First-principles data

Within LAK, Ba4SbAsBr2 (I-4m2) is found to have a directional harmonic mean hole mass ⟨1/mh*⟩⁻¹ of 0.500 m₀. brownmillerite-type Al2Ca2O5 was studied in DFT-r2SCAN (remark: doubtful), where its directional harmonic mean hole mass ⟨1/mh*⟩⁻¹ equals 1.296 m₀. Zn2MgCl6 (C2/m) (-2.25% biaxial strain in the (001) plane, other dimensions held) was studied in vdW-DF-cx (remark: doubtful), where its directional harmonic mean hole mass ⟨1/mh*⟩⁻¹ equals 1.080 m₀. Within DFT (LDA), Bi2S3 (P31c) (remark: doubtful) is found to have a directional harmonic mean hole mass ⟨1/mh*⟩⁻¹ of 1.122 m₀. InScNa2Cl6 (R3) (+2.25% uniaxial strain along [1-100]) was studied in DFT-r2SCAN (remark: doubtful), where its directional harmonic mean hole mass ⟨1/mh*⟩⁻¹ equals 8.722 m₀. Mg2SiS4 (P-3m1) (-1% uniaxial strain along [11-20]) was studied in r²SCAN+D3(BJ), where its directional harmonic mean hole mass ⟨1/mh*⟩⁻¹ equals 1.705 m₀. chalcopyrite AlCuSe2 (+3% biaxial strain in the (100) plane) was studied in DFT-PBEsol, where its directional harmonic mean hole mass ⟨1/mh*⟩⁻¹ equals 0.304 m₀, its E(ε) − E(0) equals 9.477 meV per atom and its average in-plane stress (σxx + σyy)/2 (tensile > 0) equals 2.345 GPa. Within rev-vdW-DF2, NiN4H6O4 (C2/m) (remark: doubtful) is found to have a directional harmonic mean hole mass ⟨1/mh*⟩⁻¹ of 6.453 m₀. Ti4S6TeSe (P1) was studied in r²SCAN+D3(BJ), where its directional harmonic mean hole mass ⟨1/mh*⟩⁻¹ equals 0.630 m₀. AuCuBa4Sb2 (P4/mmm) was studied in DFT (LDA), where its directional harmonic mean hole mass ⟨1/mh*⟩⁻¹ equals 0.153 m₀. C20H46N2O2Zn2 (P-1) was studied in rVV10 (remark: doubtful: the cell isn't fully relaxed), where its directional harmonic mean hole mass ⟨1/mh*⟩⁻¹ equals 2.659 m₀. Within SG4, Ga4InP2As3 (Imm2) (-1% uniaxial strain along [010]) is found to have a directional harmonic mean hole mass ⟨1/mh*⟩⁻¹ of 0.305 m₀. Within DFT-PBEsol, Ti2PbGeO6 (Fm-3m) (at 8 GPa) is found to have a directional harmonic mean hole mass ⟨1/mh*⟩⁻¹ of 0.397 m₀. Within TASK, CsBrCl2 (P63/mmc) (+3% biaxial strain in the (0001) plane) (remark: doubtful) is found to have a directional harmonic mean hole mass ⟨1/mh*⟩⁻¹ of 2.870 m₀. Within DFT-PBEsol, Bi2Te3 (Fdd2) (remark: doubtful: the gap is so narrow that the bands may be inverted) is found to have a directional harmonic mean hole mass ⟨1/mh*⟩⁻¹ of 0.284 m₀. When Bi2Te3 (R-3m) is measured, the hole mass is 0.21 m_e (300 K). Within r²SCAN+rVV10, C9Fe3O9Te2 (P-1) (remark: doubtful) is found to have a directional harmonic mean hole mass ⟨1/mh*⟩⁻¹ of 3.759 m₀. Rb2LiAuH6 (I4/mmm) (+0.5% uniaxial strain along [100]) was studied in DFT-r2SCAN (remark: doubtful), where its directional harmonic mean hole mass ⟨1/mh*⟩⁻¹ equals 0.881 m₀. Within rVV10, C6Cl6 (P21/c) (+0.5% biaxial strain in the (100) plane) (remark: doubtful) is found to have a directional harmonic mean hole mass ⟨1/mh*⟩⁻¹ of 3.018 m₀. Within rVV10, C10H4Br4N2 (Cc) (at 4 GPa) (remark: doubtful) is found to have a directional harmonic mean hole mass ⟨1/mh*⟩⁻¹ of 4.869 m₀. Within r²SCAN+D3(BJ), Sn2S3Se (C2/m) (-1% biaxial strain in the (001) plane) is found to have a directional harmonic mean hole mass ⟨1/mh*⟩⁻¹ of 0.602 m₀, an E(ε) − E(0) of 1.362 meV per atom and an average in-plane stress (σxx + σyy)/2 (tensile > 0) of -0.861 GPa. MoW2Se6 (P-6m2) (at 1.5 GPa) was studied in r²SCAN+D3(BJ), where its directional harmonic mean hole mass ⟨1/mh*⟩⁻¹ equals 0.855 m₀. Rb2CaMgSb2 (Ima2) was studied in DFT-PBEsol (remark: doubtful), where its directional harmonic mean hole mass ⟨1/mh*⟩⁻¹ equals 1.521 m₀. Within mBEEF, Bi2Ca2RbCs (P4mm) (remark: doubtful) is found to have a directional harmonic mean hole mass ⟨1/mh*⟩⁻¹ of 2.371 m₀. Ca3BaGe4O12 (Pm) was studied in DFT-r2SCAN (remark: doubtful), where its directional harmonic mean hole mass ⟨1/mh*⟩⁻¹ equals 2.113 m₀. Within DFT-HSE06, ScYO4 (Cm) (remark: doubtful) is found to have a directional harmonic mean hole mass ⟨1/mh*⟩⁻¹ of 1.837 m₀. ordered Cd0.75Hg0.25Te (Fmm2) (+1.5% uniaxial strain along [110], other dimensions held) was studied in DFT-r2SCAN, where its directional harmonic mean hole mass ⟨1/mh*⟩⁻¹ equals 0.153 m₀. C5N4 (R3c) (at 2 GPa) was studied in HSE06+D3 (remark: doubtful), where its directional harmonic mean hole mass ⟨1/mh*⟩⁻¹ equals 2.528 m₀. Within TASK, Al2SeSCl2 (Pm) (-2.4% uniaxial strain along [010]) is found to have a directional harmonic mean hole mass ⟨1/mh*⟩⁻¹ of 0.731 m₀ and a median of the energy distribution of optical transitions of 9.670 eV. Pb2ScBiO6 (R-3) (+1.5% uniaxial strain along [0001]) was studied in DFT-PBEsol (remark: doubtful), where its directional harmonic mean hole mass ⟨1/mh*⟩⁻¹ equals 1.574 m₀. BiYRbH (R3m) (on the lattice of RbInBiH) was studied in DFT-HSE06 (remark: doubtful), where its directional harmonic mean hole mass ⟨1/mh*⟩⁻¹ equals 1.426 m₀. Within OFR2, 15R-SiC (R3m) (+0.8% uniaxial strain along [1-100]) is found to have a directional harmonic mean hole mass ⟨1/mh*⟩⁻¹ of 0.732 m₀. In experiments on unstrained SiC (4H, P63mc), the hole mass is 1 m_e (density-of-states). Within TASK, Cd2UO5 (C2/c) is found to have a directional harmonic mean hole mass ⟨1/mh*⟩⁻¹ of 2.212 m₀.